Calculated properties

| Crystal | Space group | Method | Result |
|---|---|---|---|
| Sc₄RuAu₃ | P4/mmm, #123 | r2SCAN | volume 19 Å³ per atom |
| hafnium fluoride | P2₁/c, #14 | r2SCAN | elastic tensor component C11 162 GPa; elastic tensor component C12 105 GPa; elastic tensor component C13 73.9 GPa; elastic tensor component C22 154 GPa; elastic tensor component C23 81.7 GPa; elastic tensor component C33 210 GPa |